Computed values

[HSE06 hybrid DFT] V_O defect in amorphous Ga-Sn-Zn oxide, Ga/Sn/Zn = 1/2/4, 12 sampled electron trap sites, E_F at the CBM (remark: a learned potential made the glass; not checked against measurements): share of sites whose stable charge is 0 = 58 %, share of sites whose stable charge is +2 = 42 %